First-principles data

We ran HSE06 hybrid DFT on C_Se in ordered Mg0.125Zn0.875Se in F-43m (ordered-alloy host, Wyckoff position 16e, coordinated by 3 Zn and 1 Mg (mean bond length 2.47 Å)) and found that its nearest-neighbour distance d_NN of C (neighbour: Zn), charge -1 is 1.99 Å, its displacement of C from the lattice site in charge state -1 is 0.12 Å, its nearest-neighbour distance d_NN of C (neighbour: Zn), charge -2 is 1.94 Å and its displacement of C from the lattice site in charge state -2 is 0.08 Å.